Calculated properties

DFT-PBEsol predicts that CoPt2Ni3 [P-3m1, no. 164] has a vt (polycrystal) of 2.862 km s⁻¹ and a Debye characteristic temperature from elastic data of 412.0 K.
DFT-r2SCAN gives the neutral Mg vacancy in MgV2O6 [C2/m, no. 12] (54-atom host supercell) an average nearest-neighbor outward relaxation at the defect site of 0.211 Å and a maximum change in position of a host atom of 0.385 Å.
PBEsol+DMFT gives Sr3Ni4Sb4 [I-42m, no. 121] a max. long-lived d moment (PM state) of 0.102 μ_B and a largest instantaneous d-electron local moment of 0.965 μ_B.
PET-OMat-S (machine-learned potential) gives Cr on the Fe site (site 4 of 4) in Fe4Co5Ni7 [P2/m, no. 10] (1-in-8 replacement) a substitutional energy of 0.4 eV.
PET-MAD-S 1.6 (machine-learned potential) gives P on the C site in Mg2Ti4CN [P-3m1, no. 164] (1-in-4 replacement) a substitutional energy of 1.0 eV.
DFT-HSE06 predicts that the (010) facet of Na2TlAs [P21/m, no. 11] (d_slab = 6.8 Å) has a calculated band gap of 1.1 eV.
DFT-r2SCAN predicts that vanadium on the Si site (site 5 of 5) in triclinic CaSi2O5 (1-in-8 replacement) has a substitutional energy of 2.0 eV.
DFT-HSE06 gives the (100) facet of Li5CuO4 [P-1, no. 2] (d_slab = 9.9 Å) a surface energy per unit area of 0.6 J/m2.
DFT-HSE06 predicts that the (010) facet of HfMoSb4 [Cm, no. 8] (d_slab = 5.4 Å) (remark: doubtful) has a workfunction of 4.3 eV.
DFT-r2SCAN gives the (11-20) facet of Sc4Zn3Al [R-3m, no. 166] (d_slab = 4.7 Å) a mean nearest-neighbor separation of 2.814 Å, a slab thickness d between the centres of the outermost atoms of 2.963 Å and a shortest interatomic contact of 2.772 Å.
DFT-HSE06 predicts that Br on the S site (next to 2 Te and 1 Zr) in a sheet of ZrTeS4 (1-in-48 replacement) has a total spin moment ms of the cell of 1 μ_B and a largest on-site spin moment of 0.237 μ_B.
DFT-PBEsol predicts that a neutral C vacancy (next to 3 Nb and 3 Ti) in Ti2WNb2C5 [R3m] (40-atom cell) has a density of states within about 0.4 eV of the Fermi energy of 0.316 states/eV per atom.